crystal & space group & case & functional & remark & surface energy σ [J/m^2] \\
\hline
orthorhombic Ca$_2$ZrO$_4$(100) surface & No. 55 & film thickness 11.4 Å & SevenNet-l3i5 (machine-learned potential) & - & 1.19 \\
Sc2NS & P63/mmc & (11-20) surface, 8.3 Å film & r2SCAN+D3(BJ) & - & 1.99 \\
BaRh2B2 & I4/mmm & (101) surface, 3.7 Å film & r2SCAN+SOC & doubtful: it includes the strain energy of another functional's geometry & 1.44 \\
MgSnFeF6 & C2 & (100) surface, 7.9 Å film & r2SCAN+rVV10 & doubtful: it includes the strain energy of another functional's geometry & 0.52 \\
orthorhombic PdNiGeSi(100) surface & No. 31 & film thickness 8.3 Å & DFT (r2SCAN) & - & 1.44 \\
CoPt2Ni & I4/mmm & (100) surface, 5.7 Å film & EAM (force field) & - & 2.51 \\
rhombohedral Co$_2$AgAl$_4$(11$\bar{2}$0) surface & No. 160 & film thickness 4.2 Å & WC & doubtful: it includes the strain energy of another functional's geometry & 1.65 \\
α-UO$_3$(10$\bar{1}$0) surface & No. 164 & film thickness 9.8 Å & rVV10+U & - & 0.87 \\
tetragonal Hf$_2$TaIr(110) surface & No. 123 & film thickness 6.9 Å & hybrid DFT (HSE06) & doubtful: it includes the strain energy of another functional's geometry & 2.14 \\
rhombohedral AlB$_3$N$_4$(11$\bar{2}$0) surface & No. 160 & film thickness 6.7 Å & HSE12 & doubtful: it includes the strain energy of another functional's geometry & 1.51 \\
cubic CaTiF$_6$(001) surface & No. 225 & film thickness 8.2 Å & r2SCAN+D3(BJ) & - & 0.35 \\
tetragonal Hf$_3$RhCo$_2$(110) surface & No. 123 & film thickness 8.9 Å & N12 & doubtful: it includes the strain energy of another functional's geometry & 1.85 \\
Ba3Mg2 & P4/mmm & (101) surface, 8.4 Å film & r2SCAN+SOC & - & 0.47 \\
AgIn3 & P-6m2 & (11-20) surface, 8.1 Å film & DFT (PBEsol) & doubtful: the cells may differ in a second way, such as a distortion that only some of them made, so their differences needn't come from the stated change & 0.43 \\
trigonal AuAg(0001) surface & No. 164 & film thickness 9.5 Å & DFT (PBEsol) & - & 0.87 \\
monoclinic RhAsP(001) surface & No. 14 & film thickness 11.0 Å & DFT (LDA) & doubtful: it includes the strain energy of another functional's geometry & 1.52 \\
monoclinic Cu$_2$HfSSe$_2$(001) surface & No. 12 & film thickness 13.3 Å & DFT (r2SCAN) & - & 0.41 \\
Co2Pd3Ni4 & C2/m & (001) surface, 16.5 Å film & DFT (r2SCAN) & - & 2.01 \\
hexagonal ordered Ba$_{0.75}$Sr$_{0.25}$(11$\bar{2}$0) surface & No. 187 & film thickness 8.6 Å & HSEsol & doubtful: it includes the strain energy of another functional's geometry & 0.35 \\
monoclinic RuZnO$_4$(001) surface & No. 13 & film thickness 10.0 Å & SevenNet-0 (machine-learned potential) & - & 0.66 \\
cubic Sc$_2$RhZn(110) surface & No. 225 & film thickness 4.6 Å & optB86b-vdW & doubtful: it includes the strain energy of another functional's geometry & 1.42 \\
trigonal ordered YPt$_2$In$_{0.5}$Ga$_{0.5}$(10$\bar{1}$0) surface & No. 164 & film thickness 11.5 Å & r2SCAN+D3(BJ) & - & 2.04 \\
tetragonal Ta$_4$W$_5$(101) surface & No. 139 & film thickness 12.1 Å & EAM (force field) & - & 2.69 \\
orthorhombic MoCoP(100) surface & No. 62 & film thickness 8.6 Å & hybrid DFT (HSE06) & doubtful: it includes the strain energy of another functional's geometry & 3.35 \\